At the HSE06 hybrid DFT level, tetragonal Li$_4$TiS$_4$ (I$\bar{4}$2m, No. 121) shows a calculated energy band gap of 3.45 eV. At the the study of adsorption in HSE06 (starting from r2SCAN's structures) level, a pyrochlore La$_2$Hf$_2$O$_7$(110) slab (Fd$\bar{3}$m, No. 227) shows a hybrid-DFT (HSE06) adsorption energy for *F of -1.689 eV. According to r2SCAN+rVV10, tetragonal Ta$_4$Fe$_4$Si$_7$ (I4/mmm, No. 139) has an atomic volume of 13.0 Å3/atom. At the r2SCAN meta-GGA level, hexagonal Sc$_2$Si$_3$O$_9$ (P6$_3$/mcm, No. 193) shows a bulk modulus B$_0$ of 154 GPa. According to r2SCAN+rVV10, triclinic AgZn$_3$GaS$_5$ (P1, No. 1) has an atomic volume of 20.1 Å3/atom. According to r2SCAN+rVV10, orthorhombic Sr$_4$NiZn$_3$ (Pmm2, No. 25) has a bulk modulus B$_0$ of 29 GPa. According to r2SCAN meta-GGA, tetragonal CaZnSi$_2$P$_4$ (I$\bar{4}$, No. 82) has a net spin moment of 0.00 μB per atom. At the HSE06 hybrid DFT level, tetragonal ZnGa$_2$SiAs$_4$ (I$\bar{4}$2m, No. 121) shows an atomic volume of 22.3 Å3/atom. According to r2SCAN meta-GGA, tetragonal TaPd (P4/nmm, No. 129) has a bulk modulus B$_0$ of 221 GPa. According to r2SCAN meta-GGA, tetragonal YPt$_5$As (P4/mmm, No. 123) has an atomic volume of 17.0 Å3/atom. At the revTPSS level, tetragonal CaPd$_6$Bi (P4/mmm, No. 123) shows an atomic volume of 16.7 Å3/atom. At the r2SCAN+rVV10 level, tetragonal SnTe$_3$ (P4/mmm, No. 123) shows a crystallographic density D$_x$ of 6.55 g/cc, an energy above the convex hull of competing phases of 60 meV atom⁻¹, an E$_{coh}$ per atom of 2.83 eV/atom and a D(E$_F$) of 0.44 per eV per atom. At the r2SCAN meta-GGA level, tetragonal Pt$_5$HgP (P4/mmm, No. 123) shows an E$_{form}$ of -0.25 eV/atom. At the r2SCAN meta-GGA level, orthorhombic Y$_3$Ir$_2$Si$_3$ (Cmcm, No. 63) shows a net spin moment of 0.00 μB per atom. At the RPBE level, the (211) surface of CdIn2SnAs4 (I-42m) shows a specific surface energy of 0.41 J/m^2. At the DD-r2SCANH with spin-orbit coupling level, rhombohedral ScIn$_3$S$_6$ (R3, No. 146) shows an excess of the smallest direct bandgap over the fundamental bandgap at the DD-r2SCANH level of 0.12 eV. At the r2SCAN meta-GGA level, the (131) surface of ScWB3 (Cmcm) (remark: on (131), with the saddle 1.19 eV below the gas) shows an energy barrier for dissociating gaseous CO$_2$ on the surface (r²SCAN) of 0.00 eV. At the r2SCAN+rVV10 level, Ni2PtSn4 (R-3m) shows an atomic volume of 18.9 Å3/atom. At the r2SCAN meta-GGA level, triclinic Ca$_3$Mg$_5$Si$_8$O$_{24}$ (P1, No. 1) shows a bulk modulus B$_0$ of 109 GPa. According to r2SCAN meta-GGA, hexagonal La$_6$FeSn$_2$ (P$\bar{6}$2m, No. 189) has a rigidity modulus of 26 GPa and a modulus of elasticity in tension of 66 GPa. According to r2SCAN meta-GGA, sulvanite-type Cu$_3$VTe$_4$ has an ε$_∞$ of 10.67. According to the study of a defect (r2SCAN, against HSE06's band edges), Pd$_{i}$ in tetragonal MgZnS$_2$ (P$\bar{4}$m2, No. 115) has a defect formation energy E$_f$ (E$_F$ at midgap, most favorable chemical potentials) of 1.60 eV and an interstitial E$_f$ at E$_F$ = E$_g$/2 (elemental chemical potential) of 1.47 eV. At the r2SCAN meta-GGA level, C$_{i}$ in tetragonal La$_3$Ni$_4$P$_4$O$_2$ (I4/mmm, No. 139) shows an interstitial carbon binding energy of -0.88 eV, a partial atomic volume of a single added C atom of 4.9 Å3 and a net cell magnetic moment change ΔM for one added C atom of 0.00 Bohr magnetons. At the r2SCANh level, rhombohedral TlBi$_7$Ge$_6$O$_{24}$ (R3, No. 146) shows an atomic volume of 15.1 Å3/atom.